{"formula": "Te(NiPr2) + H channel of gas-phase TeH(NiPr2) dissociation", "xc": "PBE0-D3(BJ)//ωB97X-D3(BJ)", "remark": "not checked against measurements", "0 K bond dissociation energy [eV]": 2.35}